Simulation summary

| formula | symmetry | case | functional | remark | result |
|---|---|---|---|---|---|
| Ru (ruthenium) | Fm-3m, No. 225 | Mn solute atom at an Ru lattice site, coherent TB on (111), | DFT-r2SCAN | not checked against measurements | E_seg at the site nearest the fault plane, negative for binding 0.068 eV; ΔE_seg (most favorable site near the fault, negative = segregation favored) -0.070 eV |
| SiC (silicon carbide) | P63mc, No. 186 | Cu_i at the (0001) quadruple Shockley-type stacking fault (4,4), 4H polytype, Zhdanov numbers counted towards the Si face, charge +1 | r²SCAN (VASP) | not checked against measurements; uncertain by about 0.01 eV from the potential step across the fault | energy of segregation from the guest's lower-energy side of the polar fault to its preferred site within or next to the fault (negative when bound) 0.050 eV |